According to SevenNet-l3i5 (machine-learned potential), tetragonal ScCu2O4 (I4_1/a) has a formation energy from the elements of -1.58 eV per atom.
At the HSE06 level, Ga2AlN2P (Imm2) (remark: doubtful: it includes the strain energy of another functional's geometry) shows a formation energy from the elements of -0.53 eV per atom.
According to RPA@r2SCAN, Au5Ge (C2/m) (remark: doubtful: it includes the strain energy of another functional's geometry) has a formation energy from the elements of 0.11 eV per atom.
According to r²SCAN, tetragonal La2Mn3ZnSi4 (P-4m2) (remark: doubtful: it includes the strain energy of another functional's geometry) has a formation energy from the elements of -0.55 eV per atom.
At the MACE-MPA-0 (machine-learned potential) level, scheelite LuNbO4 (I41/a) shows a formation energy from the elements of -3.29 eV per atom.
At the AM05 level, tetragonal Mg4In3Ga (P4/mmm) shows a formation energy from the elements of -0.12 eV per atom.
According to optB86b-vdW, orthorhombic ZrTaW (Imma) has a formation energy from the elements of -0.07 eV per atom.
According to PET-OMat-S (machine-learned potential), YAgCuZn (F-43m) has a formation energy from the elements of -0.20 eV per atom.
According to SOGGA, rhombohedral Co2Cu5Al (R-3m) (remark: doubtful: it includes the strain energy of another functional's geometry) has a formation energy from the elements of 0.09 eV per atom.
According to PBEsol, orthorhombic TaRhCu2 (Pmmn) has a formation energy from the elements of -0.20 eV per atom.
According to HSE06, tetragonal Y2PdZn (P4/mmm) has a formation energy from the elements of -0.72 eV per atom.
According to r²SCAN, Ni2Au3CuSn6 (P-31m) (P-31m order with 33% unlike pairs) has a formation energy from the elements of -0.17 eV per atom.
According to rev-vdW-DF2, ZrSn2S4Se2 (C2/m) has a formation energy from the elements of -0.77 eV per atom.
At the PBEsol level, monoclinic Co2Cu3Pt3 (Pm) shows a formation energy from the elements of -0.01 eV per atom.
At the MACE-MPA-0+D3(BJ) (machine-learned potential) level, tetragonal HfZr3Se8 (P-4m2) shows a formation energy from the elements of -1.10 eV per atom.
At the LDA level, trigonal Al3Se2S (P3m1) shows a formation energy from the elements of -0.77 eV per atom.
According to OFR2, orthorhombic HfMoW2Si4 (Pmmm) (remark: doubtful: it includes the strain energy of another functional's geometry) has a formation energy from the elements of 0.02 eV per atom.
According to RPA@r2SCAN, fluorite-type plumbic oxide has a formation energy from the elements of -0.84 eV per atom. In the lab, PbO2 (P42/mnm) shows a formation enthalpy of -274 kJ/mol (298 K).
At the PBEsol level, K2ReF6 (P-3m1) shows a formation energy from the elements of -2.47 eV per atom.
According to vdW-DF-cx, SrCu2O4 (I41/a) (remark: doubtful: it includes the strain energy of another functional's geometry) has a formation energy from the elements of -1.47 eV per atom.
According to r²SCAN, trigonal Ba3P2O2S6 (P-3m1) has a formation energy from the elements of -1.90 eV per atom.
At the PET-OMAD-S (machine-learned potential) level, tetragonal W5Sb4 (I4/m) shows a formation energy from the elements of 0.32 eV per atom.
At the TPSS level, trigonal Ca3Mg6Sb2NAs3 (P31m) (remark: doubtful: it includes the strain energy of another functional's geometry) shows a formation energy from the elements of -0.86 eV per atom.
At the RPA@r2SCAN level, ThSi2-type yttrium disilicide shows a formation energy from the elements of -0.52 eV per atom.